Calculated properties

HSE06+D3(BJ) gives S substituting for As in Hg3As2Cl2 (space group P-1) (1 in 10) (remark: doubtful) a calculated width of the largest electronic gap close to EF of 0.393 eV.

DFT (PBEsol) predicts that RuN2(100) (space group Pnnm, #58) (4.1 Å film) has an E_vac − EF of 4.8 eV.

MACE-MPA-0 (machine-learned potential) gives Ti2CrCN2 (space group Immm) a Voigt–Reuss–Hill shear modulus of 163.4 GPa, a Young's modulus E in the Hill approximation of 402.3 GPa, a Poisson's ratio (Voigt–Reuss–Hill average) of 0.231, a longitudinal sound velocity vl (polycrystalline) of 9.075 km/s, a polycrystalline shear wave velocity of 5.369 km/s and a ΘD (elastic) of 846.1 K.

rVV10 predicts that a 2D sheet of PbZnSeTe (space group P3m1, #156) (1 layer) (remark: doubtful) has a conduction band minimum below the vacuum level of 4.5 eV.

vdW-DF2 gives Na2Li2HfO4(001) (space group C2/m, #12) (12.2 Å film) (remark: doubtful: it includes the strain energy of another functional's geometry) a surface formation energy of 0.6 J m⁻².

HISS predicts that a 2D sheet of USb2O6 (space group C2/m, #12) (1 layer) has a calculated band gap Eg of 4.6 eV.

DFT (PBEsol) gives La_Au (q = 0) in La2AuGe (space group P21/m, #11) (32-atom cell, from the pure elements) a ΔEf of 1.6 eV.

HSE03 gives V_Rh (q = 0) (next to 4 Ni and 8 Rh) in Rh4Ni (space group I4/mmm, #139) (25-atom cell) a density of states N(E) averaged over approximately EF ± 0.4 eV of 1.013 states/eV per atom.